Simulation summary

vdW-DF3-opt2 run on monoclinic indium monoselenide (C2/m) finished: average volume per atom = 26 Å3/atom
derived from G0W0@HSE06 run on tetragonal As2Ca2K4Te (I4/mmm), start: HSE06 finished: ΔEg (G₀W₀ − HSE06) = 0.71 eV